Ni(dmap)2 adsorbed on Si-terminated NiSi2(111), dmap: 1-dimethylamino-2-propoxide by rev-vdW-DF2 (remark: this method missed its lab check on binding energies) => free energy of adsorption with harmonic vibrational contributions at 200 °C and 10 Pa -0.02 eV, free energy of adsorption with harmonic vibrational contributions at 300 °C and 10 Pa 0.27 eV, free energy of adsorption with harmonic vibrational contributions at 400 °C and 10 Pa 0.56 eV
Cl atom adsorbed on the Si-terminated (112) surface of tetragonal WSi2 by optB88-vdW//rev-vdW-DF2 (remark: the same calculation in rev-vdW-DF2 missed its lab check on binding energies) => free energy of adsorption with harmonic vibrational contributions at 200 °C and 10 Pa -2.82 eV, free energy of adsorption with harmonic vibrational contributions at 300 °C and 10 Pa -2.62 eV, free energy of adsorption with harmonic vibrational contributions at 400 °C and 10 Pa -2.42 eV
SiBr2(CH3)2* on Mo(110) by rev-vdW-DF2 (remark: this method missed its lab check on binding energies) => free energy of adsorption with harmonic vibrational contributions at 200 °C and 10 Pa 0.31 eV, free energy of adsorption with harmonic vibrational contributions at 300 °C and 10 Pa 0.56 eV, free energy of adsorption with harmonic vibrational contributions at 400 °C and 10 Pa 0.81 eV
Ti(N(CH3)2)4 adsorbed on Si-terminated C54-TiSi2(111) by rev-vdW-DF2 (remark: this method missed its lab check on binding energies) => free energy of adsorption with harmonic vibrational contributions at 200 °C and 10 Pa 0.04 eV, free energy of adsorption with harmonic vibrational contributions at 300 °C and 10 Pa 0.41 eV, free energy of adsorption with harmonic vibrational contributions at 400 °C and 10 Pa 0.78 eV
MoBr4 adsorbed on Si-terminated tetragonal MoSi2(112) by RPBE//rev-vdW-DF2 (remark: the same calculation in rev-vdW-DF2 missed its lab check on binding energies) => free energy of adsorption with harmonic vibrational contributions at 200 °C and 10 Pa 0.06 eV, free energy of adsorption with harmonic vibrational contributions at 300 °C and 10 Pa 0.34 eV, free energy of adsorption with harmonic vibrational contributions at 400 °C and 10 Pa 0.62 eV
AlH3* on Cu(111) by r2SCAN+rVV10//rev-vdW-DF2 (remark: the same calculation in rev-vdW-DF2 missed its lab check on binding energies; some starts fell apart, so it may be short-lived) => free energy of adsorption with harmonic vibrational contributions at 200 °C and 10 Pa -1.06 eV, free energy of adsorption with harmonic vibrational contributions at 300 °C and 10 Pa -0.83 eV, free energy of adsorption with harmonic vibrational contributions at 400 °C and 10 Pa -0.59 eV
AlH2F* on Ru(0001) by optB88-vdW//rev-vdW-DF2 (remark: the same calculation in rev-vdW-DF2 missed its lab check on binding energies) => free energy of adsorption with harmonic vibrational contributions at 200 °C and 10 Pa -2.11 eV, free energy of adsorption with harmonic vibrational contributions at 300 °C and 10 Pa -1.86 eV, free energy of adsorption with harmonic vibrational contributions at 400 °C and 10 Pa -1.61 eV
adsorbed SiBr4 on Si-terminated Mo3Si(110) by optB88-vdW//rev-vdW-DF2 (remark: the same calculation in rev-vdW-DF2 missed its lab check on binding energies) => free energy of adsorption with harmonic vibrational contributions at 200 °C and 10 Pa 0.54 eV, free energy of adsorption with harmonic vibrational contributions at 300 °C and 10 Pa 0.79 eV, free energy of adsorption with harmonic vibrational contributions at 400 °C and 10 Pa 1.03 eV
AlH2(N,N′-dimethylacetamidinato) adsorbate on Al/Rh-terminated RhAl(110), Me-amd: N,N'-dimethylacetamidinate by optB88-vdW//rev-vdW-DF2 (remark: the same calculation in rev-vdW-DF2 missed its lab check on binding energies) => free energy of adsorption with harmonic vibrational contributions at 200 °C and 10 Pa -1.92 eV, free energy of adsorption with harmonic vibrational contributions at 300 °C and 10 Pa -1.65 eV, free energy of adsorption with harmonic vibrational contributions at 400 °C and 10 Pa -1.38 eV
RhCp(CO)2 adsorbed on Rh(211) by optB88-vdW//rev-vdW-DF2 (remark: the same calculation in rev-vdW-DF2 missed its lab check on binding energies; a bond is so stretched that an adsorbate may be little more than its pieces) => free energy of adsorption with harmonic vibrational contributions at 200 °C and 10 Pa -3.26 eV, free energy of adsorption with harmonic vibrational contributions at 300 °C and 10 Pa -2.96 eV, free energy of adsorption with harmonic vibrational contributions at 400 °C and 10 Pa -2.66 eV
IrI3 adsorbed on Al/Ir-terminated IrAl(110) by RPBE//rev-vdW-DF2 (remark: the same calculation in rev-vdW-DF2 missed its lab check on binding energies; some starts fell apart, so it may be short-lived) => free energy of adsorption with harmonic vibrational contributions at 200 °C and 10 Pa -2.42 eV, free energy of adsorption with harmonic vibrational contributions at 300 °C and 10 Pa -2.12 eV, free energy of adsorption with harmonic vibrational contributions at 400 °C and 10 Pa -1.82 eV
SiH3F adsorbed on the Ni/Si-terminated NiSi(111) surface by optB88-vdW//rev-vdW-DF2 (remark: the same calculation in rev-vdW-DF2 missed its lab check on binding energies) => free energy of adsorption with harmonic vibrational contributions at 200 °C and 10 Pa 0.72 eV, free energy of adsorption with harmonic vibrational contributions at 300 °C and 10 Pa 0.92 eV, free energy of adsorption with harmonic vibrational contributions at 400 °C and 10 Pa 1.13 eV
SiF2 adsorbed on W(110) by optB88-vdW//rev-vdW-DF2 (remark: the same calculation in rev-vdW-DF2 missed its lab check on binding energies) => free energy of adsorption with harmonic vibrational contributions at 200 °C and 10 Pa -1.12 eV, free energy of adsorption with harmonic vibrational contributions at 300 °C and 10 Pa -0.87 eV, free energy of adsorption with harmonic vibrational contributions at 400 °C and 10 Pa -0.62 eV
AlF adsorbed on Al/Ni-terminated NiAl(110) by RPBE//rev-vdW-DF2 (remark: the same calculation in rev-vdW-DF2 missed its lab check on binding energies) => free energy of adsorption with harmonic vibrational contributions at 200 °C and 10 Pa -0.75 eV, free energy of adsorption with harmonic vibrational contributions at 300 °C and 10 Pa -0.52 eV, free energy of adsorption with harmonic vibrational contributions at 400 °C and 10 Pa -0.29 eV
CH3NH2 adsorbed on the N/Ti-terminated TiN(100) surface by rev-vdW-DF2 (remark: this method missed its lab check on binding energies) => free energy of adsorption with harmonic vibrational contributions at 200 °C and 10 Pa 0.24 eV, free energy of adsorption with harmonic vibrational contributions at 300 °C and 10 Pa 0.48 eV, free energy of adsorption with harmonic vibrational contributions at 400 °C and 10 Pa 0.72 eV
chd adsorbed on Al-terminated RuAl(100), chd: 1,3-cyclohexadiene by rev-vdW-DF2 (remark: this method missed its lab check on binding energies) => free energy of adsorption with harmonic vibrational contributions at 200 °C and 10 Pa -0.38 eV, free energy of adsorption with harmonic vibrational contributions at 300 °C and 10 Pa -0.09 eV, free energy of adsorption with harmonic vibrational contributions at 400 °C and 10 Pa 0.19 eV